gas-phase protolysis TaHCp2(OH)2 + H2O → TaCp2(OH)3 + H2
functional: PW6B95-D3(BJ)//ωB97X-D3(BJ)
remark: the same calculation in ωB97M-V missed its lab check on activation energies
activation enthalpy at 298 K (from separated reactants, singlet path): 80.8 kJ/mol

monoclinic HfO2 (P21/c), In on Hf's site next to interstitial Cu, charge +2, atom: In with 7 O at 2.11 to 2.34 Å and 1 Cu at 2.56 Å, part of the defect
functional: r2SCAN ΔSCF
remark: such values missed their lab check, which had only other elements
core-level In 3d binding-energy shift (relative to In on Hf's site at charge -1): 0.91 eV
initial-state part of the In 3d shift (relative to In on Hf's site at charge -1): 0.99 eV
final-state (screening) part of the In 3d shift (relative to In on Hf's site at charge -1): -0.08 eV

3C-SiC (F-43m), C antisite on the Si site neighboring a H interstitial, 3C polytype, charge 0, C3v symmetry, local vibrational mode: the 5th highest of 5, mostly of atoms other than the defect's H and C, in a phonon gap
functional: r2SCAN
remark: its lab check passed, but had no case like this
harmonic wavenumber: 673 cm-1
harmonic wavenumber (D in place of the defect's H): 660 cm-1
harmonic wavenumber (¹³C in place of ¹²C at the defect's C): 672 cm-1

a-Al2O3 functionalized with OH at 7.2 groups/nm², Zr atom (in C12H33N4Zr; bonded to 4 N, and to O of the surface) of reacted Zr(NEtMe)4 (turned into C12H33N4Zr (with H from the slab, on O)), coverage 0.45 × 10¹⁴ cm⁻²
functional: HSE06 ΔSCF on r2SCAN+rVV10 geometries
remark: its lab check passed, but had no case like this; one small patch, and a learned potential made the glass; the surface is metastable, as it has a lower form; its calibration, in a metal, may not carry over; other products may be lower; less sure for a transition metal in a compound
core-level Zr 3d5/2 binding energy (from the vacuum level of the adsorbate-free surface, calibrated to one measured line): 185.77 eV

interstitial H in non-crystalline In-Ga oxide of metal ratio In:Ga = 1:2, simulation cell of 180 atoms, sample ID 6, Fermi level at the conduction band bottom, energies vs. ½H2
functional: r2SCAN
remark: a learned potential made the glass; the activation energy is too high, to judge by measurements
lowest formation energy plus long-range migration barrier (charge +1): 0.31 eV

wurtzite GaN (P6_3mc), Ga-site Fe neighboring a H interstitial, total magnetic moment 5 μB for q = +1 and 4 μB for q = 0, metastable configuration at q = +1
functional: DD-r2SCAN
remark: one vibration describes it poorly; such values missed their lab check
Huang Rhys factor (charge +1, from the geometry of charge 0): 12
effective phonon energy (charge +1, along the +1/0 configuration coordinate): 54 meV
Huang Rhys factor (charge 0, from the geometry of charge +1): 23
effective phonon energy (charge 0, along the +1/0 configuration coordinate): 56 meV
emission width at 0 K (hole capture at charge 0): 0.28 eV

amorphous ternary oxide containing gallium and zinc in a mole ratio of 1 to 1, O atom (bonded to 2 Ga and 1 Zn; 3.47 Å from the defect) at interstitial H (charge +1; as a hydroxyl; nearest metals Zn at 2.5 Å, Ga at 2.5 Å, Ga at 2.5 Å, Ga at 2.6 Å and Zn at 2.8 Å)
functional: r2SCAN
remark: not checked against measurements; a learned potential made the glass; includes a lasting rearrangement of the glass; without the cell's charged background, about 0.2 eV higher per unit of positive charge; with the core hole its sign may differ
initial-state O 1s binding-energy shift (relative to its element's mean in the defect-free film): 0.00 eV
initial-state O 1s binding-energy shift (relative to the same atom without the defect): -0.09 eV

ZrCp(NMe2)3 adsorbed on bare hexagonal La2O3(0001), undissociated, 0.83 molecules/nm²
functional: HSE06-D3//r2SCAN+rVV10
remark: not checked against measurements
adsorption energy (negative if bound): -2.84 eV